DFT results

tantalum(III) nitride (P-62m), lithium impurity atoms dissolved, chemical potentials bounded by the elemental phases or spontaneous vacancy formation, competing compounds not considered / optB86b-vdW on r2SCAN geometries (remark: the same calculation in r2SCAN missed its lab check; may not be converged with the cell's size; this route is in doubt) / equilibrium activation energy of diffusion by Ta vacancies, from its most stable site (Ta-rich) 7.39 eV / equilibrium activation energy of diffusion by Ta vacancies, from its most stable site (N-rich) 4.71 eV
tantalum(IV) carbide (Fm-3m), osmium impurity atoms dissolved, chemical potentials bounded by the elemental phases or spontaneous vacancy formation, competing compounds not considered / DFT-r2SCAN (remark: this method missed its lab check) / equilibrium activation energy of diffusion by Ta vacancies, from its most stable site (Ta-rich) 7.00 eV / equilibrium activation energy of diffusion by C vacancies, from its most stable site (Ta-rich) 5.70 eV / equilibrium activation energy of diffusion by Ta vacancies, from its most stable site (C-rich) 6.37 eV / equilibrium activation energy of diffusion by C vacancies, from its most stable site (C-rich) 7.59 eV
ditantalum carbide (P-3m1), sodium impurity atoms dissolved, chemical potentials bounded by the elemental phases or spontaneous vacancy formation, competing compounds not considered / RPBE on r2SCAN geometries (remark: the same calculation in r2SCAN missed its lab check) / equilibrium activation energy of diffusion by Ta vacancies, from its most stable site (Ta-rich) 7.77 eV / equilibrium activation energy of diffusion by Ta vacancies, from its most stable site (C-rich) 6.77 eV